Simulation summary

When gaseous Zr(CF3)Cl3⁺ (doublet, rearranged, cation of: trichloro(trifluoromethyl)zirconium) is calculated with ωB97X-D3(BJ), the Hirshfeld charge on the Zr atom is 0.81 e, the Hirshfeld charge on each Cl atom is -0.06 e, the Hirshfeld spin population on the Zr atom is 0.01 and the Hirshfeld spin population on each Cl atom is 0.00.
We ran ωB97X-D3(BJ) on gaseous ZrF4(PMe3)⁻ (doublet, anion of: tetrafluoro(trimethylphosphine)zirconium) (remark: the ion is at best metastable) and found that its Hirshfeld charge on the Zr atom is 0.39 e, its least positive Hirshfeld charge on one F atom is -0.37 e, its most positive Hirshfeld charge on one F atom is -0.36 e, its Hirshfeld charge on the trimethylphosphine ligand is 0.07 e, its Hirshfeld spin population on the Zr atom is 0.77 and its lowest Hirshfeld spin population on one F atom is 0.01.
When gaseous ZrCl4(NCMe)⁻ (doublet, in loosely held pieces, anion of: (acetonitrile)tetrachlorozirconium) is calculated with ωB97X-D3(BJ), the Hirshfeld charge on the Zr atom is 0.36 e, the Hirshfeld charge on each Cl atom is -0.32 e, the Hirshfeld spin population on the Zr atom is 0.83 and the Hirshfeld spin population on each Cl atom is 0.04.
We ran ωB97X-D3(BJ) on gaseous ZrH2⁺ (doublet, cation of: zirconium dihydride) and found that its Hirshfeld charge on the Zr atom is 1.25 e, its Hirshfeld charge on each H atom is -0.12 e, its Hirshfeld spin population on the Zr atom is 1.00 and its Hirshfeld spin population on each H atom is 0.00.
We ran ωB97X-D3(BJ) on gaseous ZrCpMe⁺ (doublet, cation of: (cyclopentadienyl)(methyl)zirconium) and found that its Hirshfeld charge on the Zr atom is 0.85 e, its Hirshfeld charge on the cyclopentadienyl ligand is 0.22 e, its Hirshfeld charge on the methyl ligand is -0.08 e, its Hirshfeld spin population on the Zr atom is 0.88, its Hirshfeld spin population on the cyclopentadienyl ligand is 0.10 and its Hirshfeld spin population on the methyl ligand is 0.01.
We ran ωB97X-D3(BJ) on gaseous ZrCpMe (name: (cyclopentadienyl)(methyl)zirconium) and found that its Hirshfeld charge on the Zr atom is 0.40 e, its Hirshfeld charge on the cyclopentadienyl ligand is -0.11 e, its Hirshfeld charge on the methyl ligand is -0.28 e, its Hirshfeld spin population on the Zr atom is 1.73, its Hirshfeld spin population on the cyclopentadienyl ligand is 0.23 and its Hirshfeld spin population on the methyl ligand is 0.04.
We ran ωB97X-D3(BJ) on gaseous Zr(OEt)2 (name: diethoxozirconium) (remark: a ground state's spin is unsure) and found that its Hirshfeld charge on the Zr atom is 0.36 e and its Hirshfeld charge on each ethoxo ligand is -0.18 e.
When gaseous Zr(NEtMe)4⁺ (doublet, cation of: tetrakis(ethylmethylamido)zirconium (TEMAZ)) is calculated with ωB97X-D3(BJ), the Hirshfeld charge on the Zr atom is 0.67 e, the least positive Hirshfeld charge on one ethylmethylamido ligand is -0.02 e, the most positive Hirshfeld charge on one ethylmethylamido ligand is 0.39 e, the Hirshfeld spin population on the Zr atom is 0.00, the lowest Hirshfeld spin population on one ethylmethylamido ligand is 0.01 and the highest Hirshfeld spin population on one ethylmethylamido ligand is 0.93.
We ran ωB97X-D3(BJ) on gaseous ZrEt4⁺ (doublet, rearranged, cation of: tetraethylzirconium) and found that its Hirshfeld charge on the Zr atom is 0.61 e and its Hirshfeld spin population on the Zr atom is 0.11.
We ran ωB97X-D3(BJ) on gaseous Zr(SiCl3)Cl3⁺ (doublet, rearranged, cation of: trichloro(trichlorosilyl)zirconium) and found that its Hirshfeld charge on the Zr atom is 0.61 e and its Hirshfeld spin population on the Zr atom is 0.49.
When gaseous Zr(O)H (name: hydridooxozirconium) is calculated with ωB97X-D3(BJ), the Hirshfeld charge on the Zr atom is 0.65 e, the Hirshfeld charge on the O atom is -0.46 e, the Hirshfeld charge on the H atom is -0.19 e, the Hirshfeld spin population on the Zr atom is 1.00, the Hirshfeld spin population on the O atom is 0.00 and the Hirshfeld spin population on the H atom is 0.01.
We ran ωB97X-D3(BJ) on gaseous ZrCl2(OEt) (name: dichloro(ethoxo)zirconium) and found that its Hirshfeld charge on the Zr atom is 0.61 e, its Hirshfeld charge on each Cl atom is -0.23 e, its Hirshfeld charge on the ethoxo ligand is -0.14 e, its Hirshfeld spin population on the Zr atom is 0.96, its Hirshfeld spin population on each Cl atom is 0.01 and its Hirshfeld spin population on the ethoxo ligand is 0.01.
We ran ωB97X-D3(BJ) on gaseous ZrCl2Br2⁺ (doublet, cation of: dibromodichlorozirconium) and found that its Hirshfeld charge on the Zr atom is 0.75 e, its Hirshfeld charge on each Cl atom is -0.04 e, its Hirshfeld charge on each Br atom is 0.17 e, its Hirshfeld spin population on the Zr atom is -0.01, its Hirshfeld spin population on each Cl atom is 0.00 and its Hirshfeld spin population on each Br atom is 0.50.
When gaseous ZrO(OH)2⁺ (doublet, cation of: dihydroxooxozirconium) is calculated with ωB97X-D3(BJ), the Hirshfeld charge on the Zr atom is 1.31 e, the Hirshfeld charge on the lone O on the central Zr is -0.16 e, the Hirshfeld charge on each hydroxo ligand is -0.08 e, the Hirshfeld spin population on the Zr atom is 0.03, the Hirshfeld spin population on the lone O on the central Zr is 0.93 and the Hirshfeld spin population on each hydroxo ligand is 0.02.
We ran ωB97X-D3(BJ) on gaseous Zr(NCO)4 (name: tetrakis(isocyanato)zirconium) and found that its Hirshfeld charge on the Zr atom is 0.97 e and its Hirshfeld charge on each isocyanato ligand is -0.24 e.
When gaseous Zr(OMe)3(SMe) (name: (methanethiolato)trimethoxozirconium) is calculated with ωB97X-D3(BJ), the Hirshfeld charge on the Zr atom is 0.75 e, the Hirshfeld charge on each methoxo ligand is -0.18 e and the Hirshfeld charge on the methanethiolato ligand is -0.17 e.